1. Sn3In (space group I4/mmm): PBE+D3(BJ) (remark: doubtful) alloy formation energy referenced to the I4/mmm phases of indium and tin -2.580 meV atom⁻¹